Simulation summary

| Compound | System | Functional | Remark | Quadrupole coupling C_Q of ⁷¹Ga [MHz] | Field-gradient asymmetry η |
|---|---|---|---|---|---|
| amorphous InGaZnO$_{4}$ | Ga atom (bonded to 4 O; 2.82 Å from the defect) at an O vacancy (charge 0; the missing O was bonded to 1 In, 2 Ga and 1 Zn; nearest metals In at 1.6 Å, Zn at 2.0 Å, Ga at 2.3 Å, Ga at 2.5 Å and Ga at 2.8 Å) | r2SCAN | such values missed their lab check; a learned potential made the glass | 13.1 | 0.44 |